r2SCAN meta-GGA predicts that Rb3Tl3ZnF8 (R-3m) has a computed band gap of 4.04 eV.
HSE06 hybrid DFT predicts that AlGaS₃ (P2₁/m, monoclinic) has a computed band gap of 2.68 eV.
HSE06 hybrid DFT predicts that Cu2(HF)2(HF2)F2 (C2/c) has a computed band gap of 0.61 eV.
HSE06 hybrid DFT predicts that C₅H₃AgBrNO₃S (C2/c, monoclinic) has a computed band gap of 3.81 eV.
HSE06 hybrid DFT predicts that Bi₂F₇ (P2₁/m, monoclinic) has a computed band gap of 2.80 eV.
HSE06 hybrid DFT gives MnAg₂KBr₆ (P1, triclinic) a computed band gap of 0.39 eV.
HSE06 hybrid DFT gives MgRb₂SiS₄ (Fddd, orthorhombic) a computed band gap of 4.07 eV.
HSE06 hybrid DFT predicts that cubic AlPrO₃ (remark: 4f levels left out) has a computed band gap of 4.34 eV.
HSE06 hybrid DFT predicts that KGdP₂O₇·2H₂O (P2₁/c, monoclinic) has a computed band gap of 6.83 eV.
r2SCAN meta-GGA predicts that IrPuRbO₆ (C2/m, monoclinic) has a computed band gap of 0.00 eV.
HSE06 hybrid DFT gives Ba₂Ta₆O₂₁Te₂ (C2/m, monoclinic) a computed band gap of 4.40 eV.
HSE06 hybrid DFT gives Zn₅Rb₂As₄ (Cmcm, orthorhombic) a computed band gap of 1.00 eV.
HSE06 hybrid DFT gives DyAl3C3 (P63/mmc) (remark: 4f levels left out) a computed band gap of 0.48 eV.
HSE06 hybrid DFT predicts that Cu₃BaS₃ (R3̄, rhombohedral) has a computed band gap of 0.00 eV.
r2SCAN meta-GGA predicts that AuCu₄Pd₄ (I4/mmm, tetragonal) has a computed band gap of 0.00 eV.
HSE06 hybrid DFT gives CsB5O8 (P21/c) a computed band gap of 7.81 eV.